{"compound": "P in Si(001) under Sb at Δμ = −0.28 eV", "method": "LDA", "surface formation energy [J/m2]": 0.733, "chemical potential at which the surface clears [eV]": -0.909, "distance to the nearest phase transition [eV]": 0.63}
{"compound": "Ge-containing Si(001) at −0.5% strain in equilibrium with a reservoir of I at Δμ = −0.5 eV", "method": "LDA", "surface formation energy [J/m2]": 0.691, "mean surface stress τ [N/m]": -0.0914, "distance to the nearest phase transition [eV]": 0.65, "energy change upon segregation ΔE_seg [eV]": -0.0318}